First-principles data

| formula | symmetry | method | result |
|---|---|---|---|
| K3AgMg2Cl9 | #12 | r2SCAN+rVV10 | nearest neighbours (Ag–Cl) 2.40 Å; nearest neighbours (Mg–Cl) 2.44 Å; nearest neighbours (K–Cl) 3.08 Å |
| ScNpO4(OH)2 | P-1 | r²SCAN | nearest neighbours (O–H) 0.97 Å; nearest neighbours (Np–O) 1.90 Å; nearest neighbours (Sc–O) 2.08 Å |
| Cd2Sn2Sb3P | #5 | r2SCAN+rVV10 | nearest neighbours (Sn–P) 2.55 Å; nearest neighbours (Cd–P) 2.56 Å; nearest neighbours (Cd–Sb) 2.79 Å; nearest neighbours (Sn–Sb) 2.80 Å |
| Nd2AlVO6 | #14 | r2SCAN+U | nearest neighbours (Al–O) 1.90 Å; nearest neighbours (V–O) 1.98 Å; nearest neighbours (Nd–O) 2.35 Å |
| HfCuSi2 | #129 | r²SCAN | nearest neighbours (Cu–Si) 2.39 Å; nearest neighbours (Si–Si) 2.59 Å; nearest neighbours (Hf–Si) 2.73 Å |
| Sr2Ag12In5 | #166 | r²SCAN | nearest neighbours (In–In) 2.82 Å; nearest neighbours (Ag–Ag) 2.83 Å; nearest neighbours (Ag–In) 2.84 Å; nearest neighbours (Sr–Ag) 3.44 Å |
| FrTlH | #166 | r2SCAN+rVV10 | nearest neighbours (Tl–H) 2.01 Å; nearest neighbours (Fr–H) 3.14 Å |
| LaCeMg2Hg4 | #166 | r²SCAN | nearest neighbours (Mg–Hg) 3.15 Å; nearest neighbours (Ce–Hg) 3.16 Å; nearest neighbours (La–Hg) 3.20 Å |
| BaMnCl5 | #9 | r2SCAN+U+rVV10 | nearest neighbours (Mn–Cl) 2.27 Å; nearest neighbours (Ba–Cl) 3.16 Å |
| CaMgGa6 | Pmm2 | r²SCAN | nearest neighbours (Ga–Ga) 2.57 Å; nearest neighbours (Mg–Ga) 2.94 Å; nearest neighbours (Ca–Ga) 3.03 Å |
| ZrTiPt2Sn2 | #6 | r²SCAN | nearest neighbours (Pt–Sn) 2.66 Å; nearest neighbours (Ti–Pt) 2.67 Å; nearest neighbours (Zr–Pt) 2.72 Å |
| La2SnO5 | #55 | r²SCAN | nearest neighbours (Sn–O) 2.07 Å; nearest neighbours (La–O) 2.38 Å |
| K2LiSrCl5 | #36 | r2SCAN+rVV10 | nearest neighbours (Li–Cl) 2.32 Å; nearest neighbours (Sr–Cl) 2.86 Å; nearest neighbours (K–Cl) 3.05 Å |
| Co2Ir | #12 | r²SCAN | nearest neighbours (Co–Ir) 2.53 Å |
| Hg2InBr | #63 | r2SCAN+rVV10 | nearest neighbours (In–Br) 3.01 Å; nearest neighbours (Hg–Hg) 3.14 Å |
| BaNb2F11 | #72 | r²SCAN | nearest neighbours (Nb–F) 1.94 Å; nearest neighbours (Ba–F) 2.65 Å |
| LaPdPO | P4/nmm | r²SCAN | nearest neighbours (La–O) 2.39 Å; nearest neighbours (Pd–P) 2.40 Å |
| K2BeCl4 | #11 | r2SCAN+rVV10 | nearest neighbours (Be–Cl) 2.02 Å; nearest neighbours (K–Cl) 3.03 Å |
| C20H14S2 | #14 | r2SCAN+rVV10 | nearest neighbours (C–H) 1.08 Å; nearest neighbours (C–C) 1.35 Å; nearest neighbours (C–S) 1.75 Å |
| Hf8C2N3 | #12 | r²SCAN | nearest neighbours (Hf–N) 2.20 Å; nearest neighbours (Hf–C) 2.24 Å |
| MgRuAl4 | #51 | r²SCAN | nearest neighbours (Ru–Al) 2.50 Å; nearest neighbours (Mg–Ru) 2.76 Å |
| Yb2CdO2(SO4) | #2 | r²SCAN | nearest neighbours (S–O) 1.45 Å; nearest neighbours (Yb–O) 2.17 Å; nearest neighbours (Cd–O) 2.36 Å |
| Au5Zn3 | #71 | r²SCAN | nearest neighbours (Au–Zn) 2.68 Å |
| Tl3AtF2 | #11 | r2SCAN+rVV10 | nearest neighbours (Tl–F) 2.45 Å; nearest neighbours (Tl–At) 3.51 Å |
| NbSn2 | P6222 | r²SCAN | nearest neighbours (Nb–Sn) 2.92 Å |
| Na2CoPt2O6 | C2/m | r2SCAN+U | nearest neighbours (Pt–O) 2.03 Å; nearest neighbours (Co–O) 2.06 Å; nearest neighbours (Na–O) 2.39 Å |
| TlAc(SeO4)2 | #12 | r²SCAN | nearest neighbours (Se–O) 1.61 Å; nearest neighbours (Ac–O) 2.53 Å; nearest neighbours (Tl–O) 2.88 Å |
| Nd2Zn6Ge3 | #189 | r²SCAN | nearest neighbours (Zn–Zn) 2.48 Å; nearest neighbours (Zn–Ge) 2.51 Å; nearest neighbours (Nd–Ge) 3.13 Å |
| C20H15OPS2 | #2 | r2SCAN+rVV10 | nearest neighbours (C–H) 1.08 Å; nearest neighbours (C–C) 1.37 Å; nearest neighbours (P–O) 1.50 Å; nearest neighbours (C–S) 1.71 Å |
| La3TaN4 | #31 | r²SCAN | nearest neighbours (Ta–N) 1.93 Å; nearest neighbours (La–N) 2.40 Å |
| Y2MnNpO8 | #12 | r²SCAN | nearest neighbours (Mn–O) 1.89 Å; nearest neighbours (Np–O) 1.89 Å; nearest neighbours (Y–O) 2.20 Å |
| Hf2Co3Ni4 | #69 | r²SCAN | nearest neighbours (Co–Co) 2.28 Å; nearest neighbours (Ni–Ni) 2.34 Å; nearest neighbours (Hf–Ni) 2.68 Å |